Q: What does r²SCAN give for C substituting for N (next to 1 In and 5 Sc) in Sc4InGaN6 in Pm (1 in 12)?
A: The unit-cell parameter a is 5.513 Å, the unit-cell edge length b is 3.178 Å, the unit-cell edge length c is 7.817 Å, the ⟨d⟩ from the doped site to its 6 NNs is 2.276 Å and the volumetric strain based on volume per atom is 1.085 %.

Q: What does vdW-DF give for an ultrathin sheet of InSb₃S₂Te₄ in P1, triclinic (thickness 1 layer)?
A: The calculated lowest direct band-gap energy E_dir is 0.996 eV.